Task: estimate the r2SCAN result for trigonal Ba3ScSn2O9 [No. 164].
Answer: computed band gap with SOC 0.00 eV

Q: What does HSE06 give for orthorhombic BaBi2Ta2O9 [No. 36]?
A: The computed band gap with SOC is 3.74 eV.

Q: What does r2SCAN give for MnPt2Zn2 [Cmmm]?
A: The computed band gap with SOC is 0.00 eV.

Q: What does r2SCAN+rVV10 give for monoclinic BiAlS [No. 12]?
A: The computed band gap with SOC is 0.00 eV.

Task: estimate the HSE06 result for hexagonal LaNiSb [No. 194].
Answer: computed band gap with SOC 0.00 eV

Q: What does r2SCAN give for hexagonal LaPt3Au2 [No. 191]?
A: The computed band gap with SOC is 0.00 eV.

Task: estimate the HSE06 result for triclinic Ba2Ti11O24 [No. 1].
Answer: computed band gap with SOC 4.36 eV

Q: What does r2SCAN give for Sc3Mg3IrGe2 [P-62m]?
A: The computed band gap with SOC is 0.00 eV.

Task: estimate the r2SCAN result for monoclinic Cu3Au4Ga2 [No. 12].
Answer: computed band gap with SOC 0.00 eV

Q: What does r2SCAN give for HfTiBi [Pnma]?
A: The computed band gap with SOC is 0.00 eV.

Task: estimate the r2SCAN result for orthorhombic HfTa5Ru6 [No. 65].
Answer: computed band gap with SOC 0.00 eV

Task: estimate the r2SCAN+rVV10 result for Ba3Ce2ThBi6 [C2/m].
Answer: computed band gap with SOC 0.00 eV

Task: estimate the r2SCAN result for monoclinic Mg5In5Sn2 [No. 12].
Answer: computed band gap with SOC 0.00 eV

Task: estimate the HSE06 result for trigonal Rb3Cu2AuCl8 [No. 164].
Answer: computed band gap with SOC 0.00 eV

Q: What does r2SCAN give for hexagonal Ca3PtAl3Si2 [No. 189]?
A: The computed band gap with SOC is 0.00 eV.

Q: What does r2SCAN give for orthorhombic V3Rh4Pt [No. 51]?
A: The computed band gap with SOC is 0.00 eV.